Computed values

Task: estimate the r2SCAN+rVV10 result for HgZnS2 (space group R3m).
Answer: shear modulus 21 GPa and Young's modulus 57 GPa

Task: estimate the r²SCAN result for a (01-12) slab of rhombohedral ZrFe6Ge4 (space group R-3m).
Answer: WF 4.7 eV

Q: What does PBEsol, for the best-conducting or the mean polarisation give for KBaGa (space group P-3m1) (wavelength: 633, thickness: 10) (remark: above a zero of ε1 at 1.30 eV that is too damped to count)?
A: The lowest plasmon excitation energy (polarization-averaged or polarized along the best-conducting direction) is 7.43 eV.

Q: What does r2SCAN+rVV10 give for monoclinic ordered Hg0.4Cd0.4Zn0.2Te (space group C2)?
A: The density ρ is 6.64 g cm⁻³, the signed distance to the hull of all other phases (positive above) is 5 meV/atom and the cohesive energy Ec is 2.19 eV/atom.

Q: What does Boltzmann transport at a constant relaxation time (r2SCAN's bands fitted to HSE06's, with spin-orbit coupling) give for monoclinic Ag2ZnSiSe3S (space group Cm) (temperature: 900, bands: hse06, doping: 19)?
A: The Seebeck coefficient at 900 K and a hole concentration of 10¹⁹ cm⁻³ in the constant relaxation time approximation is 516 μV/K, the hole inertial (conductivity) effective mass at 900 K for p = 10¹⁹ cm⁻³ is 1.20 mₑ, the Fermi surface complexity factor at a hole concentration of 10¹⁹ cm⁻³ and 900 K is 1.9, the maximum p-type power factor at 900 K (τ = 10 fs) is 37.1 μW/(cm K²), the maximum p-type power factor along the best axis at 900 K (τ = 10 fs) is 78.4 μW/(cm K²) and the p-type power factor anisotropy at 900 K (best-axis peak over worst-axis value at the same doping) is 5.0.

Task: estimate the GGA-PBEsol result for cubic Al3Se4 (space group P-43m).
Answer: total magnetic moment per atom 0.0 μ_B/atom

Q: What does r²SCAN give for monoclinic Y6As5 (space group C2/m)?
A: The bulk modulus B is 71 GPa.

Q: What does r²SCAN give for monoclinic BaCrF7 (space group P2_1/c)?
A: The bulk modulus B is 15 GPa.

Q: What does r2SCAN+rVV10 give for a (100) slab of cubic Ba8O7 (space group Fm-3m)?
A: The surface energy is 0.4 J m⁻².

Task: estimate the r²SCAN result for the (105) surface of Mg3Ag2 (space group I4/mmm).
Answer: WF 4.0 eV

Task: estimate the strained cells' stresses (r2SCAN) result for tetragonal MgP2 (space group I4_122).
Answer: AMSET input longitudinal modulus 82 GPa

Task: estimate the r²SCAN result for monoclinic Mn3Ga2Al2 (space group C2/m).
Answer: formation energy -0.2 eV/atom

Q: What does r²SCAN give for anticotunnite Mg2Si?
A: The total magnetic moment per atom is 0.0 μ_B/atom.

Q: What does Boltzmann equation in r2SCAN+U give for Fe2WO6 (space group P42/mnm) (temperature: 300)?
A: The average phonon linewidth-to-frequency ratio at room temperature from the Boltzmann transport equation with r2SCAN+U is 3.42 % and the relative contribution of phonon coherences to the lattice thermal conductivity at room temperature (BTE, r2SCAN+U) is 8.80 %.

Task: estimate the r²SCAN result for rhombohedral Y2CTe (space group R-3m).
Answer: formation energy -1.1 eV/atom

Task: estimate the phonons alone in PBEsol, at 300 K result for tetragonal ScNi2Si2 (space group I4/mmm).
Answer: electron mean free path at room temperature 6.7 nm